Simulation summary

| crystal | system | method | remark | result |
|---|---|---|---|---|
| amorphous In-Zn oxide (In:Zn = 1:1) | Zn atom (bonded to 4 O; 3.90 Å from the defect) at an O vacancy (charge +2; the missing O was bonded to 4 In; nearest metals In at 1.7 Å, In at 2.5 Å, In at 2.7 Å, In at 2.7 Å and Zn at 3.5 Å) | r2SCAN | such values missed their lab check; a learned potential made the glass; the structure isn't a minimum in HSE06 | C_Q(⁶⁷Zn) 23.2 MHz; electric field gradient asymmetry parameter 0.56 |
| a-GaZnO (Ga:Zn = 1:2) | Zn atom (bonded to 4 O; 3.77 Å from the defect) at an O vacancy with one H 2.8 Å away (charge -1; as H on metal; the missing O was bonded to 3 Ga; the metals nearest to the vacant site are Ga at 1.5 Å, Ga at 1.6 Å, Ga at 2.5 Å, Zn at 3.3 Å and Zn at 3.7 Å) | LAK on r2SCAN geometries | such values missed their lab check; a learned potential made the glass; metals trap two of the electrons, and in HSE06 such forms are almost never as stable as charge +1 | C_Q(⁶⁷Zn) -14.2 MHz |
| amorphous Ga-Zn oxide (Ga:Zn = 1:5) | Zn atom (bonded to 4 O at 1.87 to 2.14 Å), defect-free, quenched sample 6 | r2SCAN with semicore states | such values missed their lab check; a learned potential made the glass | C_Q(⁶⁷Zn) 35.0 MHz |
| amorphous In-Zn oxide (In:Zn = 1:5) | Zn atom (bonded to 4 O at 1.95 to 2.03 Å), defect-free, quenched sample 6 | LAK on r2SCAN geometries | such values missed their lab check; a learned potential made the glass | C_Q(⁶⁷Zn) 14.0 MHz |
| a-InGaZnO (In:Ga:Zn = 5:1:6) | Zn atom (bonded to 5 O at 1.99 to 2.27 Å) (the lower in coupling of 2 such), defect-free quenched configuration #6 | r2SCAN with semicore states | such values missed their lab check; a learned potential made the glass | C_Q(⁶⁷Zn) 13.2 MHz |
| a-InGaZnO (In:Ga:Zn = 1:4:1) | Zn atom (with a share of the trapped electrons; neighbours O at 1.89, 1.95 and 2.09 Å; nearest metal In at 2.61 Å; 3.49 Å from the defect) at interstitial H (charge -1; as a hydroxyl; nearest metals Ga at 2.3 Å, Ga at 2.5 Å, Ga at 2.5 Å, Ga at 2.9 Å and In at 3.3 Å) | r2SCAN | such values missed their lab check; a learned potential made the glass; metals trap two of the electrons, and in HSE06 such forms are almost never as stable as charge +1; includes a lasting rearrangement of the glass | C_Q(⁶⁷Zn) 23.7 MHz; electric field gradient asymmetry parameter 0.44 |
| a-InGaZnO (In:Ga:Zn = 1:1:2) | Zn atom (bonded to 3 O at 1.87 to 1.99 Å), defect-free quenched configuration #7 | LAK on r2SCAN geometries | such values missed their lab check; a learned potential made the glass | C_Q(⁶⁷Zn) 50.4 MHz |
| amorphous In-Zn oxide (In:Zn = 1:2) | Zn atom (bonded to 5 O; to 4 O without the defect; 3.07 Å from the defect) at an O vacancy holding one H (charge +1; as H on metal; the missing O was bonded to 1 In and 3 Zn; nearest metals Zn at 1.7 Å, Zn at 2.0 Å, Zn at 2.3 Å, In at 2.8 Å and In at 3.1 Å) | r2SCAN | such values missed their lab check; a learned potential made the glass; includes a lasting rearrangement of the glass | C_Q(⁶⁷Zn) 15.4 MHz; electric field gradient asymmetry parameter 0.84 |
| amorphous Ga-Zn oxide (Ga:Zn = 1:1) | Zn atom (bonded to 4 O; 3.76 Å from the defect) at an O vacancy (charge +2; the missing O was bonded to 1 Ga and 2 Zn; nearest metals Zn at 1.9 Å, Ga at 2.4 Å, Zn at 2.4 Å, Ga at 2.7 Å and Zn at 2.8 Å) | r2SCAN | such values missed their lab check; a learned potential made the glass; the sign means little, as η is near 1 | C_Q(⁶⁷Zn) -20.4 MHz; electric field gradient asymmetry parameter 0.90 |
| a-InGaZnO (In:Ga:Zn = 1:3:6) | Zn atom (bonded to 4 O; 3.04 Å from the defect) at an O vacancy (charge +2; the missing O was bonded to 1 In and 3 Zn; nearest metals Zn at 2.2 Å, Zn at 2.2 Å, Zn at 2.3 Å, In at 2.4 Å and Zn at 3.0 Å) | r2SCAN | such values missed their lab check; a learned potential made the glass; includes a lasting rearrangement of the glass; the sign means little, as η is near 1 | C_Q(⁶⁷Zn) 20.0 MHz; electric field gradient asymmetry parameter 0.94 |
| a-GaZnO (Ga:Zn = 5:1) | Zn atom (neighbours O at 1.86, 1.87, 2.11 and 2.42 Å; nearest metal Ga at 2.81 Å; 2.44 Å from the defect) at an O vacancy (charge +2; the missing O was bonded to 2 Ga and 1 Zn; nearest metals Ga at 1.8 Å, Zn at 2.4 Å, Ga at 2.5 Å, Ga at 3.2 Å and Ga at 3.5 Å) | LAK on r2SCAN geometries | such values missed their lab check; a learned potential made the glass | C_Q(⁶⁷Zn) -45.9 MHz; electric field gradient asymmetry parameter 0.87 |
| a-InZnO (In:Zn = 1:3) | Zn atom (bonded to 4 O; 3.19 Å from the defect) (the higher in coupling of 2 such) at interstitial H (charge -1; as a hydroxyl; nearest metals Zn at 2.4 Å, Zn at 2.7 Å, Zn at 2.7 Å, In at 2.8 Å and In at 2.9 Å) | HSE06 on r2SCAN geometries | such values missed their lab check; a learned potential made the glass; it may ionize in a larger cell; metals trap two of the electrons, and in HSE06 such forms are almost never as stable as charge +1; includes a lasting rearrangement of the glass | C_Q(⁶⁷Zn) 15.9 MHz |